* PrErH2Cl4 in P-6m2, Zr on Pr's site: r²SCAN+rVV10 with HSE06 band edges number of unpaired spins in the -1 charge state (4f electrons not counted) 2